Calculated properties

TmPr4Fe10As10 (#87) by GGA-PBE => a-axis length 8.956 angstrom, c lattice constant 10.36 angstrom